DFT results

Calculations on HfS2(100) surface (space group Fd-3m) (HfS2 termination above HfS2, from the bulk band edges) with r²SCAN yield an ionization energy of 6.2 eV.

With r²SCAN, we obtain for wurtzstannite Cu2GeMnSe4(010) surface (2 Se termination above 2 Cu, from the bulk band edges) an ionization energy of 5.1 eV.

With HSE, we obtain for Ca2O8V3(31-1) surface (space group C2/m) (2 O termination above VO, from the bulk band edges) an ionization energy of 6.2 eV.

With HSE, we obtain for the (01-120) surface of CdGa4As4Se (space group R3m) (ending in CdGa4As4Se over CdGa4As4Se, from the bulk band edges) an ionization energy of 5.4 eV.

With r²SCAN, we obtain for the (20-1) surface of Ga4NbO8 (space group C2/m) (ending in O over Ga, from the bulk band edges) an ionization energy of 5.6 eV.

With r²SCAN, we obtain for the (10-10) surface of PKU-5 (Al4B6O15) (ending in 2 O over B3O3 (out of B4O4), Al, B, O, 2 O (out of BO2) and O, from the bulk band edges) an ionization energy of 8.0 eV.

Calculations on NaBr·2H2O(100) surface (space group P21/c) (2 H termination above Br, from the bulk band edges) with r2SCAN+rVV10 yield an ionization energy of 6.6 eV.

Calculations on Se2TlTm(10-14) surface (space group R-3m) (Se termination above TlTm, from the bulk band edges) with HSE (remark: 4f levels left out) yield an ionization energy of 4.2 eV.